Calculations on SrMgCuF8 (strontium magnesium copper fluoride) (space group Cm) with LDA+U (remark: doubtful: it includes the strain energy of another functional's geometry) yield an energy of mixing from Mg2CuF8 and Sr2CuF8 in the C2/m structure of 27.66 meV/atom.